r2SCAN gives the (100) surface of Ba3Al4O9 [P-1] (ending in BaO over Ba) a calculated surface band gap of 3.73 eV.
r2SCAN gives the (100) surface plane of SnRuTe [P21/c] (Sn termination above Ru) a calculated surface band gap of 0.00 eV.
r2SCAN+rVV10 predicts that the (100) surface plane of (NH4)2PaF7 [P21/c] (H termination above a half-occupied layer of H2F2 and N) has a calculated surface band gap of 4.64 eV.
r2SCAN predicts that the (100) surface plane of Ta9VO25 [I-4] (O termination above Ta (out of TaO), O (out of TaO2), a half-occupied layer of O, TaO (out of TaO2), O (out of TaO) and O) has a calculated surface band gap of 2.52 eV.
r2SCAN predicts that the (111) surface of CuPO3F [P-1] (ending in OF over Cu) has a calculated surface band gap of 0.90 eV.
r2SCAN gives the (001) surface plane of Cd2OS [I-42d] (a half-occupied layer of Cd termination above OS) a calculated surface band gap of 0.65 eV.
r2SCAN gives the (100) surface plane of Cd2GeP4 [Pnma] (Cd2GeP2 termination above 2 P) a calculated surface band gap of 0.00 eV.
r2SCAN+U predicts that the (01-12) surface of Sr3YCoO6 [R-3c] (ending in half a plane of Co over O) has a calculated surface band gap of 1.16 eV.